DFT results

Compound  Symmetry  Case  Method  Result
ordered In0.25Al0.75Sb  Pmm2, No. 25  -  DFT-r2SCAN  lowest q = 0 optical phonon frequency ν_opt (minus sign if imaginary) 48.74 cm-1; lattice thermal conductivity at 300 K, averaged over x, y and z 20.40 W/(m·K); lattice thermal conductivity (κ_xx + κ_yy + κ_zz)/3 at 300 K with one isotope per element 20.69 W/(m·K)
VRh  P4/mmm  -  DFT-PBEsol  lowest q = 0 optical phonon frequency ν_opt (minus sign if imaginary) 179.2 cm-1
InB4NAs4  R3m, No. 160  (10-10) in-plane biaxial strain of -1.2%  MACE-MPA-0 (machine-learned potential)  lowest q = 0 optical phonon frequency ν_opt (minus sign if imaginary) 41.36 cm-1
TaNiGa  F-43m, No. 216  (001) in-plane biaxial strain of +2%  optB88-vdW  lowest q = 0 optical phonon frequency ν_opt (minus sign if imaginary) 176.5 cm-1
Ta2V3  Fmmm  at 4 GPa  DFT-HSE06  lowest q = 0 optical phonon frequency ν_opt (minus sign if imaginary) 50.60 cm-1
ordered In0.5Ga0.5Se  P3m1, No. 156  +4.5% shear deformation between [11-20] and [0001]  PET-OMat-S+D3(BJ) (machine-learned potential)  lowest q = 0 optical phonon frequency ν_opt (minus sign if imaginary) 15.21 cm-1
Zn3MoO6  R-3, No. 148  -  DFT-PBEsol  lowest q = 0 optical phonon frequency ν_opt (minus sign if imaginary) -111.7 cm-1; one-third of the trace of the high-frequency dielectric tensor 7.044; long-wavelength index of refraction (isotropic average) 2.654
ordered Mg0.5Hg0.5Se  P-4m2, No. 115  under biaxial strain of +3.6% in the (001) plane, other dimensions fixed  DFT-PBEsol  lowest q = 0 optical phonon frequency ν_opt (minus sign if imaginary) 44.75 cm-1